Computed values

Within GFN1-xTB (tight binding), Si$_{7}$Ge in Cm is found to have a ΔE$_{mix}$ vs. P63/mmc Si and P63/mmc Ge of -50.14 meV/atom.